Relaxed structures from a DFT study of these cases:
- the Mn-H pair (Mn on Co's site and interstitial H) in Co (Fm-3m); 108-site supercell
- Mn on Co's site in Co (Fm-3m); 108-site supercell
- interstitial H in Co (Fm-3m); 108-site supercell

They can include metastable forms, forms that only their symmetry keeps from distorting, and reference structures, such as a clean host or a free molecule. Many lattices were held, and may come from another functional. Learned potentials proposed many of the starting structures, and made any amorphous part.

A supercell with Mn in place of Co and interstitial H (107 Co, 1 H and 1 Mn atoms, net moment 194.1 μB), relaxed in r2SCAN:
109
Lattice="0 -10.5386 0 -10.5386 0 0 0 0 -10.5386" pbc="T T T"
Co -5.269 -10.537 -8.784
Co -7.038 -8.782 -8.786
Co -3.501 -8.782 -8.786
Mn 0 -8.782 -8.836
Co -8.749 -6.993 -8.789
Co -5.269 -7.027 -8.784
Co -1.79 -6.993 -8.789
Co -7.021 -5.265 -8.783
Co -3.518 -5.265 -8.783
Co 0 -5.281 -8.786
Co -8.783 -3.513 -8.784
Co -5.269 -3.513 -8.783
Co -1.755 -3.513 -8.784
Co -7.021 -1.761 -8.783
Co -3.518 -1.761 -8.783
Co 0 -1.745 -8.786
Co -8.749 -0.033 -8.789
Co -1.79 -0.033 -8.789
Co -8.723 -8.782 -7.003
Co -5.269 -8.782 -7.028
Co -1.815 -8.782 -7.003
H 0 -8.782 -6.995
Co -7.02 -7.018 -7.021
Co -3.518 -7.018 -7.021
Co 0 -6.967 -7.003
Co -8.774 -5.264 -7.021
Co -5.269 -5.264 -7.025
Co -1.764 -5.264 -7.021
Co -7.021 -3.513 -7.025
Co -3.518 -3.513 -7.025
Co 0 -3.513 -7.028
Co -8.774 -1.762 -7.021
Co -5.269 -1.761 -7.025
Co -1.764 -1.762 -7.021
Co 0 -0.059 -7.003
Co -7.02 -0.008 -7.021
Co -3.518 -0.008 -7.021
Co -7.018 -8.782 -5.262
Co -3.521 -8.782 -5.262
Co -8.773 -7.017 -5.262
Co -5.269 -7.022 -5.264
Co -1.765 -7.017 -5.262
Co -7.022 -5.266 -5.267
Co -3.516 -5.266 -5.267
Co 0 -5.261 -5.262
Co -8.778 -3.513 -5.264
Co -5.269 -3.513 -5.269
Co -1.761 -3.513 -5.264
Co -7.022 -1.76 -5.267
Co -3.516 -1.76 -5.267
Co 0 -1.764 -5.262
Co -8.773 -0.009 -5.262
Co -5.269 -0.004 -5.264
Co -1.765 -0.009 -5.262
Co 0 -8.782 -5.224
Co -8.777 -8.782 -3.504
Co -5.269 -8.782 -3.513
Co -1.761 -8.782 -3.504
Co -7.019 -7.022 -3.511
Co -3.519 -7.022 -3.511
Co 0 -7.021 -3.504
Co -8.778 -5.263 -3.511
Co -5.269 -5.266 -3.513
Co -1.76 -5.263 -3.511
Co -7.022 -3.513 -3.513
Co -3.516 -3.513 -3.513
Co 0 -3.513 -3.513
Co -8.778 -1.763 -3.511
Co -5.269 -1.76 -3.513
Co -1.76 -1.763 -3.511
Co -7.019 -0.004 -3.511
Co -3.519 -0.004 -3.511
Co 0 -0.005 -3.504
Co -7.017 -8.782 -1.761
Co -3.522 -8.782 -1.761
Co -8.773 -7.017 -1.759
Co -5.269 -7.021 -1.761
Co -1.765 -7.017 -1.759
Co -7.022 -5.265 -1.758
Co -3.517 -5.265 -1.758
Co 0 -5.261 -1.761
Co -8.777 -3.513 -1.761
Co -5.269 -3.513 -1.757
Co -1.761 -3.513 -1.761
Co -7.022 -1.76 -1.758
Co -3.517 -1.76 -1.758
Co 0 -1.765 -1.761
Co -8.773 -0.009 -1.759
Co -5.269 -0.005 -1.761
Co -1.765 -0.009 -1.759
Co 0 -8.782 -1.74
Co -8.746 -8.782 -0.038
Co -5.269 -8.782 0
Co -1.792 -8.782 -0.038
Co -7.02 -7.019 -0.007
Co -3.518 -7.019 -0.007
Co 0 -6.99 -0.038
Co -8.776 -5.264 -0.007
Co -5.269 -5.264 -0.002
Co -1.763 -5.264 -0.007
Co -7.02 -3.513 -0.002
Co -3.518 -3.513 -0.002
Co 0 -3.513 0
Co -8.776 -1.762 -0.007
Co -5.269 -1.762 -0.002
Co -1.763 -1.762 -0.007
Co -7.02 -0.007 -0.007
Co -3.518 -0.007 -0.007
Co 0 -0.036 -0.038

A supercell with Mn in place of Co and interstitial H (107 Co, 1 H and 1 Mn atoms, net moment 194.1 μB), relaxed in r2SCAN:
109
Lattice="0 -10.5386 0 -10.5386 0 0 0 0 -10.5386" pbc="T T T"
Co -7.036 -8.787 -8.787
Co -3.499 -8.785 -8.785
Mn -0.004 -8.786 -8.786
Co -8.752 -6.995 -8.827
Co -5.265 -7.028 -8.787
Co -1.79 -6.996 -8.786
Co -7.016 -5.259 -8.789
Co -3.517 -5.264 -8.785
Co -0.005 -5.28 -8.787
Co -8.785 -3.509 -8.787
Co -5.267 -3.51 -8.784
Co -1.756 -3.511 -8.783
Co -7.02 -1.76 -8.785
Co -3.515 -1.759 -8.785
Co -0.002 -1.743 -8.785
Co -8.753 -0.033 -8.786
Co -5.267 0.001 -8.783
Co -1.787 -0.03 -8.783
Co -8.752 -8.827 -6.995
Co -5.265 -8.787 -7.028
Co -1.79 -8.786 -6.996
H -8.782 -7.026 -7.026
Co -6.984 -7.023 -7.023
Co -3.517 -7.021 -7.021
Co -0.044 -6.995 -6.995
Co -5.265 -5.261 -7.025
Co -1.767 -5.262 -7.021
Co -8.779 -5.228 -7.023
Co -7.018 -3.508 -7.025
Co -3.517 -3.51 -7.025
Co -0.005 -3.509 -7.028
Co -8.777 -1.76 -7.021
Co -5.266 -1.76 -7.025
Co -1.763 -1.759 -7.021
Co -7.018 -0.011 -7.021
Co -3.515 -0.007 -7.021
Co -0.004 -0.033 -6.996
Co -7.016 -8.789 -5.259
Co -3.517 -8.785 -5.264
Co -0.005 -8.787 -5.28
Co -5.265 -7.025 -5.261
Co -1.767 -7.021 -5.262
Co -7.019 -5.263 -5.263
Co -3.516 -5.265 -5.265
Co -0.007 -5.259 -5.259
Co -8.781 -3.508 -5.261
Co -5.268 -3.511 -5.268
Co -1.761 -3.51 -5.264
Co -7.022 -1.759 -5.265
Co -3.514 -1.758 -5.265
Co -0.003 -1.76 -5.264
Co -8.777 -0.011 -5.262
Co -5.266 -0.004 -5.264
Co -1.763 -0.006 -5.265
Co -8.779 -7.023 -5.228
Co -8.785 -8.787 -3.509
Co -5.267 -8.784 -3.51
Co -1.756 -8.783 -3.511
Co -7.018 -7.025 -3.508
Co -3.517 -7.025 -3.51
Co -0.005 -7.028 -3.509
Co -8.781 -5.261 -3.508
Co -5.268 -5.268 -3.511
Co -1.761 -5.264 -3.51
Co -7.024 -3.511 -3.511
Co -3.515 -3.512 -3.512
Co -0.002 -3.51 -3.51
Co -8.781 -1.76 -3.51
Co -5.268 -1.758 -3.512
Co -1.759 -1.76 -3.511
Co -7.021 -0.004 -3.51
Co -3.516 -0.003 -3.511
Co -0.001 0.001 -3.511
Co -7.02 -8.785 -1.76
Co -3.515 -8.785 -1.759
Co -8.777 -7.021 -1.76
Co -5.266 -7.025 -1.76
Co -1.763 -7.021 -1.759
Co -7.022 -5.265 -1.759
Co -3.514 -5.265 -1.758
Co -0.003 -5.264 -1.76
Co -8.781 -3.51 -1.76
Co -5.268 -3.512 -1.758
Co -1.759 -3.511 -1.76
Co -7.022 -1.758 -1.758
Co -3.514 -1.758 -1.758
Co -0.003 -1.759 -1.759
Co -8.777 -0.007 -1.759
Co -5.268 -0.003 -1.76
Co -1.762 -0.006 -1.759
Co -0.002 -8.785 -1.743
Co -8.753 -8.786 -0.033
Co -5.267 -8.783 0.001
Co -1.787 -8.783 -0.03
Co -7.018 -7.021 -0.011
Co -3.515 -7.021 -0.007
Co -0.004 -6.996 -0.033
Co -8.777 -5.262 -0.011
Co -5.266 -5.264 -0.004
Co -1.763 -5.265 -0.006
Co -7.021 -3.51 -0.004
Co -3.516 -3.511 -0.003
Co -0.001 -3.511 0.001
Co -8.777 -1.759 -0.007
Co -5.268 -1.76 -0.003
Co -1.762 -1.759 -0.006
Co -7.022 -0.006 -0.006
Co -3.515 -0.006 -0.006
Co 0 -0.03 -0.03

A supercell with Mn in place of Co and interstitial H (107 Co, 1 H and 1 Mn atoms, net moment 194.1 μB), relaxed in r2SCAN:
109
Lattice="0 -10.5386 0 -10.5386 0 0 0 0 -10.5386" pbc="T T T"
Co -10.537 -3.513 -10.536
Mn -10.528 -8.782 -8.79
Co -7.047 -8.782 -8.788
Co -3.5 -8.782 -8.825
Co -8.752 -6.992 -8.785
Co -5.277 -7.022 -8.788
Co -1.779 -6.993 -8.789
Co -10.536 -5.281 -8.783
Co -7.024 -5.263 -8.783
Co -3.516 -5.263 -8.786
Co -8.785 -3.513 -8.784
Co -5.27 -3.513 -8.783
Co -1.752 -3.513 -8.784
Co -7.024 -1.763 -8.783
Co -3.516 -1.763 -8.786
Co -10.536 -1.744 -8.783
Co -8.752 -0.033 -8.785
Co -5.277 -0.003 -8.788
Co -1.779 -0.033 -8.789
Co -8.752 -8.782 -6.995
Co -5.319 -8.782 -7.027
H -3.519 -8.782 -7.025
Co -1.737 -8.782 -7.001
Co -10.533 -6.994 -6.998
Co -7.029 -7.015 -7.02
Co -3.515 -6.981 -7.021
Co -8.778 -5.263 -7.021
Co -5.273 -5.262 -7.024
Co -1.757 -5.264 -7.021
Co -10.537 -3.513 -7.028
Co -7.025 -3.513 -7.023
Co -3.516 -3.513 -7.024
Co -8.778 -1.763 -7.021
Co -5.273 -1.764 -7.024
Co -1.757 -1.762 -7.021
Co -10.533 -0.032 -6.998
Co -7.029 -0.011 -7.02
Co -3.515 -0.045 -7.021
Co -10.533 -8.782 -5.277
Co -7.029 -8.782 -5.259
Co -8.778 -7.018 -5.263
Co -5.276 -7.019 -5.259
Co -1.755 -7.016 -5.261
Co -10.537 -5.265 -5.265
Co -7.027 -5.265 -5.266
Co -3.514 -5.264 -5.264
Co -8.782 -3.513 -5.264
Co -5.272 -3.513 -5.266
Co -1.755 -3.513 -5.264
Co -10.537 -1.761 -5.265
Co -7.027 -1.761 -5.266
Co -3.514 -1.762 -5.264
Co -8.778 -0.008 -5.263
Co -5.276 -0.007 -5.259
Co -1.755 -0.009 -5.261
Co -3.514 -8.782 -5.224
Co -8.785 -8.782 -3.508
Co -5.273 -8.782 -3.51
Co -1.749 -8.782 -3.507
Co -10.537 -7.026 -3.509
Co -7.025 -7.021 -3.511
Co -3.516 -7.02 -3.509
Co -8.782 -5.263 -3.511
Co -5.271 -5.265 -3.511
Co -1.756 -5.264 -3.511
Co -7.027 -3.513 -3.512
Co -3.513 -3.513 -3.511
Co 0 -3.513 -3.512
Co -8.782 -1.762 -3.511
Co -5.271 -1.761 -3.511
Co -1.756 -1.762 -3.511
Co -10.537 0.001 -3.509
Co -7.025 -0.004 -3.511
Co -3.516 -0.006 -3.509
Co -7.023 -8.782 -1.762
Co -3.516 -8.782 -1.76
Co -8.777 -7.017 -1.759
Co -5.271 -7.021 -1.762
Co -1.759 -7.018 -1.759
Co -7.025 -5.265 -1.759
Co -3.514 -5.265 -1.758
Co 0.001 -5.264 -1.759
Co -8.781 -3.513 -1.76
Co -5.271 -3.513 -1.759
Co -1.756 -3.513 -1.759
Co -7.025 -1.761 -1.759
Co -3.514 -1.761 -1.758
Co 0.001 -1.762 -1.759
Co -8.777 -0.009 -1.759
Co -5.271 -0.005 -1.762
Co -1.759 -0.008 -1.759
Co -10.536 -8.782 -1.741
Co -8.751 -8.782 -0.034
Co -5.275 -8.782 -0.004
Co -1.781 -8.782 -0.033
Co -10.536 -6.994 -0.031
Co -7.025 -7.018 -0.008
Co -3.516 -7.017 -0.01
Co -8.776 -5.264 -0.006
Co -5.27 -5.263 -0.004
Co -1.76 -5.264 -0.006
Co -7.022 -3.513 -0.003
Co -3.516 -3.513 -0.003
Co -8.776 -1.762 -0.006
Co -5.27 -1.763 -0.004
Co -1.76 -1.761 -0.006
Co -10.536 -0.031 -0.031
Co -7.025 -0.008 -0.008
Co -3.516 -0.009 -0.01

A supercell with Mn in place of Co and interstitial H (107 Co, 1 H and 1 Mn atoms, net moment 193.4 μB), relaxed in r2SCAN:
109
Lattice="0 -10.5386 0 -10.5386 0 0 0 0 -10.5386" pbc="T T T"
Co -7.036 -8.784 -8.786
Co -3.51 -8.785 -8.793
Mn 0.001 -8.783 -8.786
Co -8.743 -6.993 -8.789
Co -5.271 -7.026 -8.786
Co -1.792 -6.99 -8.791
Co -10.535 -5.272 -8.793
Co -7.019 -5.263 -8.786
Co -3.521 -5.262 -8.785
Co -8.781 -3.511 -8.786
Co -5.271 -3.511 -8.786
Co -1.756 -3.511 -8.786
Co -7.021 -1.761 -8.785
Co -3.519 -1.763 -8.786
Co -10.537 -1.746 -8.786
Co -8.751 -0.031 -8.783
Co -5.271 -0.001 -8.786
Co -1.789 -0.039 -8.789
Co -8.74 -8.789 -7.001
Co -5.271 -8.784 -7.03
Co -1.843 -8.842 -7.048
Co -7.02 -7.019 -7.022
Co -3.526 -7.015 -7.027
Co -10.479 -6.939 -7.048
Co -8.763 -5.252 -7.023
Co -5.272 -5.261 -7.025
Co -1.767 -5.256 -7.027
Co -10.537 -3.512 -7.03
Co -7.018 -3.509 -7.025
Co -3.521 -3.51 -7.025
Co -8.772 -1.764 -7.022
Co -5.273 -1.764 -7.025
Co -1.763 -1.762 -7.022
Co -10.531 -0.042 -7.001
Co -7.019 -0.01 -7.022
Co -3.53 -0.019 -7.023
H -0.882 -7.9 -6.161
Co -7.018 -8.784 -5.265
Co -3.528 -8.788 -5.26
Co -8.766 -7.015 -5.262
Co -5.272 -7.022 -5.264
Co -10.532 -5.254 -5.26
Co -7.022 -5.263 -5.264
Co -3.525 -5.257 -5.265
Co -8.777 -3.511 -5.263
Co -5.273 -3.509 -5.265
Co -1.761 -3.511 -5.264
Co -10.537 -1.764 -5.265
Co -7.021 -1.761 -5.264
Co -3.519 -1.761 -5.264
Co -8.767 -0.015 -5.265
Co -5.272 -0.006 -5.263
Co -1.767 -0.017 -5.262
Co -10.485 -8.835 -5.237
Co -1.812 -6.97 -5.221
Co -8.776 -8.785 -3.505
Co -5.271 -8.783 -3.509
Co -1.76 -8.787 -3.505
Co -10.533 -7.022 -3.505
Co -7.02 -7.023 -3.509
Co -3.526 -7.021 -3.505
Co -8.778 -5.263 -3.509
Co -5.272 -5.265 -3.509
Co -1.761 -5.256 -3.505
Co -7.025 -3.511 -3.509
Co -3.517 -3.51 -3.509
Co 0 -3.511 -3.509
Co -8.779 -1.762 -3.509
Co -5.271 -1.758 -3.509
Co -1.759 -1.762 -3.509
Co -10.535 -0.007 -3.505
Co -7.02 -0.004 -3.509
Co -3.519 -0.004 -3.509
Co -7.02 -8.784 -1.756
Co -3.518 -8.783 -1.759
Co -8.774 -7.021 -1.759
Co -5.272 -7.022 -1.757
Co -1.763 -7.019 -1.76
Co -7.024 -5.266 -1.757
Co -3.517 -5.265 -1.757
Co 0 -5.264 -1.759
Co -8.779 -3.512 -1.759
Co -5.271 -3.511 -1.756
Co -1.76 -3.51 -1.757
Co -10.537 -1.762 -1.756
Co -7.024 -1.758 -1.756
Co -3.516 -1.758 -1.757
Co -8.775 -0.007 -1.756
Co -5.27 -0.003 -1.759
Co -1.761 -0.008 -1.759
Co -10.537 -8.784 -1.743
Co -8.751 -8.783 -0.028
Co -5.271 -8.784 -0.001
Co -1.786 -8.783 -0.03
Co -7.02 -7.02 -0.008
Co -3.519 -7.019 -0.007
Co 0 -6.996 -0.03
Co -8.774 -5.265 -0.008
Co -5.27 -5.263 -0.004
Co -1.763 -5.263 -0.007
Co -10.537 -3.511 -0.001
Co -7.021 -3.512 -0.003
Co -3.519 -3.512 -0.004
Co -8.775 -1.76 -0.005
Co -5.27 -1.761 -0.003
Co -1.762 -1.763 -0.008
Co -7.022 -0.007 -0.005
Co -3.517 -0.008 -0.008
Co 0 -0.031 -0.028
